## La2O3 (amorphous), reaction La-O + H2O → La-OH + H-O of one molecule with one La-O bond, single representative site, r(La–O) = 2.34 Å, 7 O on the attacked La, 4 La on the leaving O, angles to the bond 96°/102°/102°
r²SCAN on r²SCAN+rVV10 geometries results
remark: the same calculation in r2SCAN+rVV10 missed its lab check on reaction energies; a learned potential made the glass; other bonds change too; the search is unsure in glasses with a metal; the attacked bond doesn't fully break; the search may have missed a lower form
reaction energy ΔE referenced to the isolated molecule and the bare glass, negative if favorable: -0.25 eV

## elementary step CH2C(CH2)N* → CH2C(CH)N* + H* on the Al/Cu-terminated η2-CuAl(001) surface, with cell axes ordered b < c < a
rev-vdW-DF2 results
remark: not checked against measurements; the surface itself rearranges
Δ_rE for separately adsorbed species: 1.16 eV

## the reaction Ir(MeCp)(cod)* + O* → Ir(cyclo[CCH2CH2CHCHCH2CH2CH])(MeCp)* + OH* on Ir(100), cod: 1,5-cyclooctadiene
optB88-vdW//rev-vdW-DF2 results
remark: this method puts whole depositions too far uphill; an adsorbate's ring lies on the surface, and has nearly left its metal
Δ_rE for separately adsorbed species: -3.28 eV

## SiH2Cl2* → SiHCl2* + H* on Co/Si-terminated CoSi(100) with 1.3 iPr-amd per nm², 1.56 nm² cell, iPr-amd: N,N'-diisopropylacetamidinate
RPBE//rev-vdW-DF2 results
remark: not checked against measurements; it may split as it lands
Δ_rE for separately adsorbed species: -0.31 eV

## RuAl(110) bearing 4.0 F per nm² on the terrace, etch step *RuF4 + *F → RuF5(g) (the Ru is an adatom, and takes F from the terrace), periodic surface cell, 1.00 nm² in area
RPBE//r²SCAN+rVV10 results
remark: not checked against measurements; its electronic state is in doubt; r2SCAN+rVV10's magnetism here may be an artefact
reaction energy with the product kept adsorbed in its lowest-energy geometry found: 1.32 eV

## β-PbF2(111), ligand transfer F* + SiCl2(CH3)2 → Cl* + SiFCl(CH3)2, which hands Cl to a top Pb atom (originally bonded to 7 F), 1.35 nm² cell
RPBE//r²SCAN+rVV10 results
remark: not checked against measurements; may include a rearrangement of the surface
ΔE_r from the lowest-energy bound state found to the separated products: 0.04 eV

## FSG (SiOF) with 7 at.% F (modeled as Si36F8O68), reaction Si-F + H2S → Si-SH + HF of one molecule with one Si-F bond, search over bonds of this kind, lowest result
r²SCAN on r²SCAN+rVV10 geometries results
remark: the same calculation in r2SCAN+rVV10 missed its lab check on reaction energies; the glass is a bond-switching model
final-state energy relative to the free reactant molecule and pristine glass (by-product in the gas phase, negative if exoergic): 0.94 eV

## the reaction HMe-amd* → Me-amd* + H* on Co(0001), HMe-amd: N,N'-dimethylacetamidine, Me-amd: N,N'-dimethylacetamidinate
rev-vdW-DF2 results
remark: not checked against measurements
Δ_rE for separately adsorbed species: -0.41 eV

## SiCl3OH* → SiCl2OH* + Cl* on O-precovered, Si-terminated Mo3Si(110) (11.8 O/nm²), slab area 1.35 × 10⁻¹⁴ cm² per cell
RPBE//rev-vdW-DF2 results
remark: not checked against measurements; the surface itself rearranges; it may split as it lands; the layer rearranges into a lower form than its reference; the layer has a lower arrangement that the search missed
Δ_rE for separately adsorbed species: 0.28 eV

## fluorinated bixbyite Y2O3(111), with 9.3 F per nm², etch step *YF3 + *O + HF(g) + HF(g) → *YF3-F + *O-H + HF(g) (HF splitting its H-F bond over YF3 and O, with a second HF as the proton's relay), 1.94 nm² cell
RPBE//r²SCAN+rVV10 results
remark: not checked against measurements; an adsorbed atom ends beneath the surface; the surface has many forms, and lower ones may exist
reaction energy ΔE at the most favourable site found (isolated reactants to isolated products): -0.17 eV

## silicon-rich hydrogenated amorphous silicon nitride (SiN:H) with 13% H (modelled as Si52N56H16), reaction Si-N + HCl → Si-Cl + H-N of one molecule with one Si-N bond, at one 1.76 Å bond picked for a low transition state, with the attacked Si bonded to 3 N and 1 Si, and the leaving N to 3 Si at angles of 106° and 117° to the bond
PBE0-D3(BJ) on r²SCAN+rVV10 geometries results
remark: the same calculation in r2SCAN+rVV10 missed its lab check on reaction energies; the glass is a bond-switching model; the attacked bond doesn't fully break
reaction energy ΔE referenced to the isolated molecule and the bare glass, negative if favorable: -0.52 eV

## reaction AlH2(Cp)* → AlH2* + (Cp)* on Al-terminated NiAl(100)
optB88-vdW//rev-vdW-DF2 results
remark: this method puts whole depositions too far uphill; an adsorbate's ring lies on the surface, and has nearly left its metal
Δ_rE for separately adsorbed species: -0.42 eV

## Ge(111) terminated with one H per outermost Ge atom, etch step (*Ge)GeI3 + I(g) → *Ge• + GeI4(g) (I• breaking the last Ge-Ge back bond), periodic surface cell, 1.25 nm² in area
rev-vdW-DF2//r²SCAN+rVV10 results
remark: not checked against measurements; its electronic state is in doubt; other bonds change too; without the halogen atom's spin-orbit coupling
ΔE_r from isolated reactants to desorbed products: -0.39 eV
reaction energy to the adsorbed products, referenced to the separated reactants, excluding desorption: -0.82 eV

## Si(111) with a single hydrogen atom chemisorbed on each first-layer silicon atom, etch step (*Si)3SiH + OH(g) → (*Si)3Si• + H2O(g) (OH• taking H), simulation box with 1.15 nm² in-plane area
rev-vdW-DF2//r²SCAN+rVV10 results
remark: not checked against measurements
relative energy of the separated products (separated reactants = 0): -1.92 eV
E(adsorbed products) − E(separated reactants): -2.07 eV
desorption energy E_des of the volatile product: 0.15 eV

## AlH dissociation step on Al-terminated Ni2Al3(10-11) (AlH(a) → Al(a) + H(a))
optB88-vdW//rev-vdW-DF2 results
remark: this method puts whole depositions too far uphill
Δ_rE for separately adsorbed species: -0.22 eV

## reaction cyclo[CH2CH2CH2CHCHCH]* → chd* + H* on Mo/Si-terminated tetragonal MoSi2(110), chd: 1,3-cyclohexadiene
rev-vdW-DF2 results
remark: not checked against measurements
Δ_rE for separately adsorbed species: -0.08 eV